At the transition-state theory with Eckart tunneling on ωB97M-V//ωB97X-D3(BJ) level, the gas-phase oxidative addition TaHCp2 + N2H4 → TaH(NH2)2Cp2 (remark: this method missed its lab check on rates; needs a change of spin, so may be far slower; may be far slower at low pressure; a path in another spin may be far faster; strong spin-orbit coupling is left out) shows a log10 of the high-pressure rate constant k∞ (cm³ molecule⁻¹ s⁻¹) on the triplet potential energy surface at T = 100 °C of -33.2, a log10 of the high-pressure rate constant k∞ (cm³ molecule⁻¹ s⁻¹) on the triplet potential energy surface at T = 200 °C of -30.5, a log10 of the high-pressure rate constant k∞ (cm³ molecule⁻¹ s⁻¹) on the triplet potential energy surface at T = 300 °C of -28.0 and a log10 of the high-pressure rate constant k∞ (cm³ molecule⁻¹ s⁻¹) on the triplet potential energy surface at T = 400 °C of -26.0.

At the transition-state theory with Eckart tunneling on PBE0-D3(BJ)//ωB97X-D3(BJ) level, the homogeneous gas-phase silylation step Sn(CH₃)₄ + Si₂H₆ → Sn(SiH₃)(CH₃)₃ + SiH₃CH₃ (remark: not checked against measurements) shows a common logarithm of the high-pressure limiting rate coefficient in cm³ molecule⁻¹ s⁻¹ at 100 °C of -51.1, a common logarithm of the high-pressure limiting rate coefficient in cm³ molecule⁻¹ s⁻¹ at 200 °C of -43.4, a common logarithm of the high-pressure limiting rate coefficient in cm³ molecule⁻¹ s⁻¹ at 300 °C of -38.4 and a common logarithm of the high-pressure limiting rate coefficient in cm³ molecule⁻¹ s⁻¹ at 400 °C of -34.8.